Simulation summary

When Br substituting for Se (next to 2 Sn and 1 V) in VSnSe4 (space group P2/m) (25% Br) is calculated with DFT-HSE06 (remark: doubtful), the total spin moment per cell is 1.493 μ_B and the largest local spin magnetic moment μ_spin is 1.770 μ_B. We ran PBE+D3 on a free-standing 2D crystal of Sn4Se3S5 (space group Cm) (1 ML) (remark: doubtful) and found that its ionization potential is 6.28 eV.